| Compound | Space group | System | Theory | Remark | Total energy per atom referenced to zero strain [meV/atom] | Average in-plane stress (tensile positive) [GPa] |
|---|---|---|---|---|---|---|
| intermetallic Hf2Ti2PdCu | Cmmm | (001) biaxial strain, ε = -1.2% | CHGNet 0.3.0 (machine-learned potential) | doubtful: it relaxed to a cell whose proportions differ from the given one's by over 8% | 0.989 | -0.734 |